DFT results

r2SCAN on HSE06 geometries predicts that a magnesium–vacancy defect pair (MgZn–VZn) in zinc oxide (charge 0, spin 1, about C1 symmetry, nucleus: Zn with 4 O at 1.94 to 2.00 Å, 3.97 Å from the atom with the most spin) has a ⁶⁷Zn quadrupolar coupling constant C_Q of 13.1 MHz and a spin density integrated over the atom's Voronoi cell of 0.013 electrons.